Computed values

CuIn (space group P3m1, #156) by r²SCAN => density of states within about 0.2 eV of the Fermi level 0.347 states/eV per atom, mean Fermi velocity 9.284 10⁵ m/s